DFT results

Task: estimate the HSE06 result for electrons in In7Te10 (space group R32).
Answer: Seebeck coefficient at 300 K (doping 1e+18 per cm³) -449 μV/K, Seebeck coefficient at 300 K (doping 1e+19 per cm³) -288 μV/K, Seebeck coefficient at 300 K (doping 1e+20 per cm³) -184 μV/K and Seebeck coefficient at 300 K (doping 1e+21 per cm³) -50 μV/K

Q: What does HSE06 with spin–orbit coupling give for holes in BaH2SiP4O14 (space group P-1) (remark: The holes are so heavy that they may hop rather than move in bands, which the calculation assumes)?
A: The Seebeck coefficient at 300 K (doping 1e+18 per cm³) is 764 μV/K, the Seebeck coefficient at 300 K (doping 1e+19 per cm³) is 565 μV/K, the Seebeck coefficient at 300 K (doping 1e+20 per cm³) is 366 μV/K and the Seebeck coefficient at 300 K (doping 1e+21 per cm³) is 165 μV/K.

Task: estimate the r2SCAN with spin–orbit coupling result for holes in B2S2O9 (space group C2).
Answer: Seebeck coefficient at 300 K (doping 1e+18 per cm³) 710 μV/K, Seebeck coefficient at 300 K (doping 1e+19 per cm³) 512 μV/K, Seebeck coefficient at 300 K (doping 1e+20 per cm³) 317 μV/K and Seebeck coefficient at 300 K (doping 1e+21 per cm³) 144 μV/K

Q: What does r2SCAN with spin–orbit coupling give for holes in K₂SrCr₂O₈ (space group R-3m)?
A: The Seebeck coefficient at 300 K (doping 1e+18 per cm³) is 670 μV/K, the Seebeck coefficient at 300 K (doping 1e+19 per cm³) is 472 μV/K, the Seebeck coefficient at 300 K (doping 1e+20 per cm³) is 276 μV/K and the Seebeck coefficient at 300 K (doping 1e+21 per cm³) is 108 μV/K.